Ir deposited on Ir(111) by thermal ALD with the (MeCp)Ir(COD) → O3 → H2 pulsing sequence, doses: 10 Pa for 2 s then 100 Pa for 10 s then 100 Pa for 10 s, with 5 s purges, cod: 1,5-cyclooctadiene
functional: a mean-field microkinetic model on r2SCAN+rVV10//rev-vdW-DF2 (worse than guessing on published processes)
remark: this model missed its lab check; the model has no sink for the precursor's carbon, so any that stays limits growth; no sign that the precursor is stable
upper bound of the ALD temperature window, 50–400 °C scan: 400 °C

thermal (plasma-free) ALD of Ru on Ru(0001), RuOF4 + HCHO chemistry, doses: 10 Pa for 2 s then 100 Pa for 10 s, with 5 s purges
functional: a mean-field microkinetic model on r2SCAN+rVV10//rev-vdW-DF2 (worse than guessing on published processes)
remark: this model missed its lab check; depends on steps whose barriers are unknown; the window has gaps
upper bound of the ALD temperature window, 50–400 °C scan: 400 °C

ABC-type thermal ALD of Mo on Mo(110) (A = MoOCl3, B = CH3CH2I, C = H2), doses: 10 Pa for 2 s then 100 Pa for 10 s then 100 Pa for 10 s, with 5 s purges
functional: a mean-field microkinetic model on optB88-vdW//rev-vdW-DF2 (worse than guessing on published processes)
remark: this model missed its lab check; saturation is unsure, as dense layers rebuild the surface; near this end, growth that counts as self-limited may still rise with the dose
upper bound of the ALD temperature window, 50–400 °C scan: 400 °C

thermal ALD of Rh on Rh(211) using CpRh(COD) and H2, doses: 10 Pa for 2 s then 100 Pa for 10 s, with 5 s purges, cod: 1,5-cyclooctadiene
functional: a mean-field microkinetic model on optB88-vdW//rev-vdW-DF2 (worse than guessing on published processes)
remark: this model missed its lab check; every site acts as a step edge in the model; the precursor already loosens a ligand as it lands; the model has no sink for the precursor's carbon, so any that stays limits growth; no sign that the precursor is stable
upper bound of the ALD temperature window, 50–400 °C scan: 400 °C

thermal atomic layer deposition of CoSi2 from CoCl2 followed by Si3H8 on the Si-terminated CoSi2(111) surface, doses: 10 Pa for 2 s then 100 Pa for 10 s, with 5 s purges
functional: a mean-field microkinetic model on r2SCAN+rVV10//rev-vdW-DF2 (worse than guessing on published processes)
remark: this model missed its lab check; growth from the precursor alone may be false; some by-products' volatility is assumed; saturation is unsure, as dense layers rebuild the surface; the window has gaps; a dose's limit may be the assumed depth at some temperatures; near this end, growth that counts as self-limited may still rise with the dose
upper bound of the ALD temperature window, 50–400 °C scan: 400 °C

thermal ALD of RhAl on Al/Rh-terminated RhAl(110) from Rh(C2H4)2Cp, then AlI3, then H2, doses: 10 Pa for 2 s then 100 Pa for 10 s then 100 Pa for 10 s, with 5 s purges
functional: a mean-field microkinetic model on r2SCAN+rVV10//rev-vdW-DF2 (worse than guessing on published processes)
remark: this model missed its lab check; the model has no sink for the precursor's carbon, so any that stays limits growth; no sign that the precursor is stable
upper bound of the ALD temperature window, 50–400 °C scan: 400 °C